DFT results

Compound; Case; Method; Remark; Result
clean silicon (001) surface with the 2×1 reconstruction; "reaction Al(CH3)3(g) → Al(CH3)2* + CH3* (dissociative adsorption; the two halves go to neighbouring atoms of two dimers in one row) at whichever two nearby dimer atoms give the lowest path (bare Si and bare Si), 2.36 nm² cell"; HSE06-D3(BJ)//r2SCAN+rVV10; its k-points omit Γ, so the gap may be too wide; "calculated thin-slab band gap with surface states for the starting surface 0.94 eV; E_HOMO (slab, vs. vacuum, before reaction) -5.50 eV; pre-reaction slab LUMO (vs. vacuum) -4.56 eV"
Ge(110), with one H on each top Ge atom; "etch step (*Ge)(*GeH)GeCl2 + HCl(g) → (*Ge)GeCl3 + *GeH2 (HCl breaking the Ge-Ge chain bond; once the site has reacted with 1 HCl), 1.36 nm² cell"; HSE06-D3(BJ)//r2SCAN+rVV10; its k-points omit Γ, so the gap may be too wide; "calculated electronic band gap of the thin slab prior to the step, with surface states included 2.11 eV; HOMO level of the slab before the etch step (E_vac = 0) -5.55 eV; E_LUMO (slab, before reaction, vs. vacuum) -3.44 eV"